compound; symmetry; method; result
V5Si3B; P6_3/mcm; phonons alone in r2SCAN, at 300 K; "electronic mean free path ℓ at T = 300 K 4.3 nm; ρph(300 K) 40.47 μΩ·cm"
Mg2HfIr2Ag; P4/mmm; phonons alone in PBEsol, at 300 K; electronic mean free path ℓ at T = 300 K 20.7 nm
Sc2ZrN3; Immm; phonons alone in PBEsol, at 300 K; electronic mean free path ℓ at T = 300 K 13.6 nm
Ti5Cd4C3; R-3m; phonons alone in PBEsol, at 300 K; electronic mean free path ℓ at T = 300 K 10.6 nm
Ba2C12HF; P-6m2; phonons alone in PBEsol, at 300 K; electronic mean free path ℓ at T = 300 K 19.0 nm
CaRh3Ga2; P6/mmm; phonons alone in PBEsol, at 300 K; electronic mean free path ℓ at T = 300 K 6.3 nm
Y4ZrRuRhN; Cc; phonons alone in r2SCAN, at 300 K; "electronic mean free path ℓ at T = 300 K 1.9 nm; ρph(300 K) 172.78 μΩ·cm"
Cs2Cl; P-3m1; phonons alone in PBEsol, at 300 K; electronic mean free path ℓ at T = 300 K 29.2 nm
MgAuSb; F-43m; phonons alone in r2SCAN, at 300 K; electronic mean free path ℓ at T = 300 K 22.5 nm